Calculated properties

According to r2SCAN+rVV10, Sr4LaTe5 (#139) has an electrons per atom (filled shells, La 5d) of 2.2, an electrons per atom (filled shells, La 4f) of 0.2, a band centre from the Fermi level (filled shells, La 4f) of -2.46 eV, an electrons per atom (filled shells, Te 5s) of 1.8, a band centre from the Fermi level (filled shells, Te 5s) of -11.93 eV and an electrons per atom (filled shells, Te 5p) of 5.2.
At the r²SCAN level, RbLiZn2O3 (P42/mnm) shows an electrons per atom (filled shells, Rb 4p) of 5.9, a band centre from the valence band top (filled shells, Rb 4p) of -10.17 eV, an electrons per atom (filled shells, Zn 3d) of 9.9, a band centre from the valence band top (filled shells, Zn 3d) of -4.66 eV, an electrons per atom (filled shells, O 2p) of 5.4 and a band centre from the valence band top (filled shells, O 2p) of -2.09 eV.
At the r²SCAN level, Ba2CdRuO6 (#12) shows an electrons per atom (filled shells, Ba 5p) of 5.9, a band centre from the Fermi level (filled shells, Ba 5p) of -11.28 eV, an electrons per atom (filled shells, Cd 4d) of 9.9, a band centre from the Fermi level (filled shells, Cd 4d) of -7.16 eV, an electrons per atom (filled shells, Ru 4d) of 5.4 and a band centre from the Fermi level (filled shells, Ru 4d) of -4.78 eV.
At the r²SCAN level, Ca3Mg2Au4 (#12) shows an electrons per atom (filled shells, Au 5d) of 9.8 and a band centre from the Fermi level (filled shells, Au 5d) of -4.88 eV.
At the r²SCAN level, KLi6BiO6 (#166) shows an electrons per atom (filled shells, K 3p) of 6.0, a band centre from the valence band top (filled shells, K 3p) of -12.69 eV, an electrons per atom (filled shells, Bi 6s) of 1.0, a band centre from the valence band top (filled shells, Bi 6s) of -8.12 eV, an electrons per atom (filled shells, Bi 6p) of 1.2 and a band centre from the valence band top (filled shells, Bi 6p) of -3.44 eV.
At the r²SCAN level, La8NiAg2 (C2/m) shows an electrons per atom (filled shells, Ag 4d) of 9.7 and a band centre from the Fermi level (filled shells, Ag 4d) of -5.11 eV.
At the r2SCAN+U level, NiMnO2F2 (#13) shows an electrons per atom (filled shells, F 2p) of 5.7 and a band centre from the valence band top (filled shells, F 2p) of -4.44 eV.
According to r2SCAN+rVV10, NaTbIn2Cl6 (#14) has an electrons per atom (filled shells, Tb 5d) of 1.7, an electrons per atom (filled shells, In 5s) of 2.0, a band centre from the valence band top (filled shells, In 5s) of -1.73 eV, an electrons per atom (filled shells, In 5p) of 0.7, an electrons per atom (filled shells, Cl 3p) of 5.5 and a band centre from the valence band top (filled shells, Cl 3p) of -2.52 eV.
According to r²SCAN, V3Al2C (P4132) has an electrons per atom (filled shells, V 3d) of 3.9, a band centre from the Fermi level (filled shells, V 3d) of -2.14 eV, an electrons per atom (filled shells, Al 3p) of 2.5, a band centre from the Fermi level (filled shells, Al 3p) of -3.68 eV, an electrons per atom (filled shells, C 2p) of 3.3 and a band centre from the Fermi level (filled shells, C 2p) of -4.11 eV.
At the r²SCAN level, Nb6MnGa (Pm-3) shows an electrons per atom (filled shells, Ga 4p) of 2.4 and a band centre from the Fermi level (filled shells, Ga 4p) of -2.77 eV.
According to r²SCAN, Fe4NiPd15 (P4/mmm) has an electrons per atom (filled shells, Fe 3d) of 6.3, a band centre from the Fermi level (filled shells, Fe 3d) of -4.08 eV, an electrons per atom (filled shells, Ni 3d) of 8.6, a band centre from the Fermi level (filled shells, Ni 3d) of -2.35 eV, an electrons per atom (filled shells, Pd 4d) of 9.3 and a band centre from the Fermi level (filled shells, Pd 4d) of -2.96 eV.
At the r²SCAN level, VRh3Ge2 (#74) shows an electrons per atom (filled shells, Ge 4p) of 2.7 and a band centre from the Fermi level (filled shells, Ge 4p) of -4.61 eV.
According to r²SCAN, La2Ir3CuSn4 (#115) has an electrons per atom (filled shells, La 5d) of 2.1, a band centre from the Fermi level (filled shells, La 5d) of -2.37 eV, an electrons per atom (filled shells, La 4f) of 0.2, a band centre from the Fermi level (filled shells, La 4f) of -1.65 eV, an electrons per atom (filled shells, Ir 5d) of 8.2 and a band centre from the Fermi level (filled shells, Ir 5d) of -2.46 eV.
According to r²SCAN, YNiRu2C (#123) has an electrons per atom (filled shells, C 2p) of 3.3 and a band centre from the Fermi level (filled shells, C 2p) of -5.48 eV.
At the r²SCAN level, ZrTi4Se8 (#166) shows an electrons per atom (filled shells, Zr 4d) of 2.9, an electrons per atom (filled shells, Ti 3d) of 2.8, a band centre from the Fermi level (filled shells, Ti 3d) of -2.80 eV, an electrons per atom (filled shells, Se 4p) of 4.6 and a band centre from the Fermi level (filled shells, Se 4p) of -3.73 eV.
At the r2SCAN+rVV10 level, C13H9BCl3N (#2) shows an electrons per atom (filled shells, N 2p) of 3.5, a band centre from the valence band top (filled shells, N 2p) of -5.96 eV, an electrons per atom (filled shells, Cl 3p) of 5.3 and a band centre from the valence band top (filled shells, Cl 3p) of -2.28 eV.
At the r²SCAN level, Sr2InSbO6 (C2/m) shows an electrons per atom (filled shells, Sb 5p) of 1.1, a band centre from the valence band top (filled shells, Sb 5p) of -4.17 eV, an electrons per atom (filled shells, O 2p) of 5.1 and a band centre from the valence band top (filled shells, O 2p) of -1.68 eV.
According to r²SCAN, SrS3O9 (P21) has an electrons per atom (filled shells, S 3p) of 1.6, a band centre from the valence band top (filled shells, S 3p) of -5.53 eV, an electrons per atom (filled shells, O 2p) of 4.8 and a band centre from the valence band top (filled shells, O 2p) of -2.84 eV.
According to r2SCAN+U, K2CaNpF8 (#119) has an electrons per atom (filled shells, K 3p) of 6.0, a band centre from the valence band top (filled shells, K 3p) of -10.58 eV, an electrons per atom (filled shells, Np 6d) of 1.1, a band centre from the valence band top (filled shells, Np 6d) of -4.09 eV, an electrons per atom (filled shells, Np 5f) of 3.6 and a band centre from the valence band top (filled shells, Np 5f) of -0.61 eV.
According to r2SCAN+rVV10, FrEuBi (#129) has an electrons per atom (filled shells, Eu 5d) of 1.3, an electrons per atom (filled shells, Eu 4f) of 7.0, a band centre from the valence band top (filled shells, Eu 4f) of -0.06 eV, an electrons per atom (filled shells, Bi 6s) of 1.7, a band centre from the valence band top (filled shells, Bi 6s) of -10.32 eV and an electrons per atom (filled shells, Bi 6p) of 4.1.
At the r2SCAN+rVV10 level, ordered In0.2Al0.8Sb (#44) shows an electrons per atom (filled shells, Sb 5p) of 3.6 and a band centre from the valence band top (filled shells, Sb 5p) of -2.64 eV.
According to r²SCAN, Zr2Ru5ZnSi2 (P4/mbm) has an electrons per atom (filled shells, Si 3p) of 2.7 and a band centre from the Fermi level (filled shells, Si 3p) of -4.38 eV.
According to r²SCAN, Ta3NbIn2C2 (P3m1) has an electrons per atom (filled shells, Ta 5d) of 3.9, a band centre from the Fermi level (filled shells, Ta 5d) of -3.52 eV, an electrons per atom (filled shells, Nb 4d) of 4.1, a band centre from the Fermi level (filled shells, Nb 4d) of -3.22 eV, an electrons per atom (filled shells, In 5s) of 1.1 and a band centre from the Fermi level (filled shells, In 5s) of -6.35 eV.
According to r2SCAN+rVV10, Ag2MnGeTe4 (#121) has an electrons per atom (filled shells, Ag 4d) of 9.9, a band centre from the valence band top (filled shells, Ag 4d) of -4.05 eV, an electrons per atom (filled shells, Mn 3d) of 5.4, a band centre from the valence band top (filled shells, Mn 3d) of -3.48 eV, an electrons per atom (filled shells, Ge 4s) of 1.4 and a band centre from the valence band top (filled shells, Ge 4s) of -9.62 eV.